Computed values

formula; case; functional; smallest Sn-Ru spacing around the Sn solute [Å]; smallest Sn-Al spacing around the Sn solute [Å]; net Bader charge of the Sn solute [e]; V_Voronoi of the Sn solute [Å³]
Sn substituting for Al at the Σ3 (111)[1-10] symmetric tilt grain boundary in RuAl with the CsCl structure; most energetically favourable site, 1 impurity atom per 0.62 nm²; r2SCAN; 2.70; 3.15; 0.60; 16.7